Task: estimate the PBE+rVV10L result for a sheet of WSeTe in P-3m1 (2 layers).
Answer: electron affinity χ 3.36 eV

Task: estimate the DFT (PBE) result for the (110) surface plane of zincblende CdO (10.9-Å-thick slab).
Answer: electron affinity χ 5.20 eV

Q: What does DFT-LDA give for the (11-20) surface plane of ordered In0.5Ga0.5Te in #166 (4.2-Å-thick slab)?
A: The electron affinity χ is 4.98 eV.

Q: What does DFT (PBEsol) give for the (010) surface plane of AlIn4As2Sb3 in #8 (6.7-Å-thick slab)?
A: The electron affinity χ is 4.61 eV.

Q: What does PBEsol+D3(BJ) give for the (010) surface plane of ordered In0.75Ga0.25N in #8 (5.2-Å-thick slab)?
A: The electron affinity χ is 4.64 eV.

Q: What does RPBE give for the (110) surface plane of chalcopyrite AlCuSe2 (8.0-Å-thick slab)?
A: The electron affinity χ is 3.65 eV.

Q: What does r²SCAN+rVV10 give for a 2D sheet of α-TiCl3 (1 ML)?
A: The electron affinity χ is 5.27 eV.

Q: What does PBE+D3(BJ) give for the (110) surface plane of cubic BP (9.6-Å-thick slab)?
A: The electron affinity χ is 5.10 eV.

Q: What does DFT-LDA give for a sheet of Hg3B2O6 in R-3c (2 layers)?
A: The electron affinity χ is 3.86 eV.

Task: estimate the rev-vdW-DF2 result for a sheet of MoSeTe in P63mc (3 layers) (remark: doubtful).
Answer: electron affinity χ 5.51 eV

Q: What does revPBE give for the (11-20) surface plane of In3P2Sb in #156 (8.6-Å-thick slab)?
A: The electron affinity χ is 3.57 eV.

Q: What does DFT-LDA give for the (001) surface of Ge2Si3 in C2/m (10.6 Å film, hydrogen-capped)?
A: The electron affinity χ is 3.57 eV.